First-principles data

With HSE06, we obtain for Ag2CdGeTe3S (space group Cm) (ordered Cm structure with 50% unlike-atom pairs) a ΔH_f of -0.29 eV atom⁻¹.
Calculations on B4N2PSb (space group R3m) with r2SCAN+rVV10 yield a ΔH_f of 0.07 eV atom⁻¹.
Calculations on MnFeSn (space group Pnma) with PBEsol yield a ΔH_f of 0.14 eV atom⁻¹.
Calculations on HfZrMo2N4 (space group P3m1) with mBEEF (remark: doubtful: it includes the strain energy of another functional's geometry) yield a ΔH_f of -0.78 eV atom⁻¹.
With r2SCAN, we obtain for Sr2Cr3O3S2 (space group Pbam) (remark: doubtful: it includes the strain energy of another functional's geometry) a ΔH_f of -2.01 eV atom⁻¹.
With PBEsol, we obtain for LuCoF5 (space group C2/c) a ΔH_f of -2.98 eV atom⁻¹.
With SCAN, we obtain for Mg2Y2O5 (space group P6_3/mmc) a ΔH_f of -3.34 eV atom⁻¹.
With PBEsol, we obtain for La2Ni4AuSi3 (space group P-4m2) a ΔH_f of -0.70 eV atom⁻¹.